Computed values

Zn3SSe2 (Cm, #8), As dopant on a Se site (site 1 of 4), 1 out of 12 by MACE-MPA-0 (machine-learned potential) -> substitution energy 1.56 eV
Ge3Si (P2_1/m, #11), Ga dopant on a Ge site (site 4 of 6), 1 out of 24 by MACE-MPA-0 (machine-learned potential) -> substitution energy 0.17 eV